DFT results

TiBrCl (P4/nmm), (101) surface plane, 10.8 Å film by LDA => mean distance to the closest neighbouring atom 2.596 Å, z_max − z_min of the slab's atomic positions 9.566 Å, shortest nearest-neighbor distance 2.524 Å